DFT results

crystal; case; theory; remark; result
the reaction Al(CH3)ClI* → Al(CH3)I* + Cl* on Al-terminated Al3Ti(110); -; optB88-vdW//rev-vdW-DF2; the same calculation in rev-vdW-DF2 missed its lab check; "forward activation barrier from the adsorbed reactant 0.22 eV; ETS − E(gas-phase reactant) -1.66 eV"
Al(CH3CH(CH2)CH3)3F adsorbed on Al/Rh-terminated RhAl(110); -; optB88-vdW//rev-vdW-DF2; the same calculation in rev-vdW-DF2 missed its lab check; formation energy w.r.t. Al(s) + CH₄(g) + HF(g) + H₂(g) 4.11 eV
isolated neutral B–Pt diatomic system; lowest electronic state found; scalar-relativistic r2SCAN; -; "E(HOMO) at a distance of 0.2 Å -4.95 eV; E(HOMO) at a distance of 0.25 Å -4.88 eV; E(HOMO) at a distance of 0.3 Å -4.32 eV; E(HOMO) at a distance of 0.35 Å -4.00 eV; E(HOMO) at a distance of 0.4 Å -3.80 eV; E(HOMO) at a distance of 0.45 Å -3.70 eV"
BCl₃* → BCl₂* + Cl* on Mo(110); -; rev-vdW-DF2; -; "transition-state Cl–B bond length for the bond being broken 2.14 Å; rigid-slab imaginary frequency at the first-order saddle point, given as a positive number 212 cm^-1; transition-state net Bader charge of the adsorbate -0.97 e; E_ZPE(TS) − E_ZPE(IS) -0.02 eV"
the reaction CH2CH2CHC* → CHCH2CHC* + H* on Ru(0001); -; optB88-vdW//rev-vdW-DF2; the same calculation in rev-vdW-DF2 missed its lab check; forward activation barrier from the adsorbed reactant 0.45 eV
hydroxylated low-quartz SiO₂(0001) with 9.7 geminal Si-OH per nm²; "etch step (*O)SiF3 + HCl(g) → *OH + SiClF3(g) (HCl breaking the last Si-O back bond; once the site has reacted with 1 HF), 1.44 nm² cell"; ωB97M-V//r2SCAN+rVV10; not checked against measurements; "adsorption energy of the reactant in the initial state, negative when bound -0.20 eV; ΔE (separated reactants → separated products) 0.37 eV; energy change from the separated reactants to the products as adsorbed, desorption not included -0.07 eV; product desorption energy 0.44 eV"
ZrBr3 adsorbed on Si-terminated ZrSi2(021) (axes c < a < b); -; optB88-vdW//rev-vdW-DF2; the same calculation in rev-vdW-DF2 missed its lab check on binding energies; "adsorption Gibbs free energy ΔG_ads(T, p) at T = 200 °C and p = 10 Pa, harmonic approximation -2.08 eV; adsorption Gibbs free energy ΔG_ads(T, p) at T = 300 °C and p = 10 Pa, harmonic approximation -1.80 eV; adsorption Gibbs free energy ΔG_ads(T, p) at T = 400 °C and p = 10 Pa, harmonic approximation -1.51 eV"
Al impurity at the fcc Rh Σ9 (221)[11̄0] symmetric tilt GB; substituting for Rh, 2.31 solute atoms per nm²; PBEsol + Landauer transport; "the same calculation in r2SCAN missed its lab check on pure metals' clean boundaries; may not be converged"; "solute-induced increase in specific grain boundary resistance 0.124 fΩ m²; specific resistance 0.531 fΩ m²; average probability of electron reflection 54.4 %; Landauer conductance per unit area 1.024 ×10¹⁵ S/m²"